First-principles data

Within ωB97M-V/SMD//B3LYP-D4, Ge-Ge bond cleavage by HCl in the germanium cluster model Ge(GeH3)(OH)2-GeH3 in water (3 additional explicit water molecules, 1 M preassociated etchant, direct pathway without adduct formation) (remark: this method missed its lab check; ωB97M-V's barriers for Ge and SiGe are far above those from measured etch rates) is found to have a largest free energy barrier at 25 °C measured from the reactants or any preceding on- or off-pathway minimum of 129.3 kJ/mol and a base-10 logarithm of the per-bond Eyring rate in s⁻¹ at 25 °C and a pre-associated etchant concentration of 1 mol L⁻¹ of -9.9.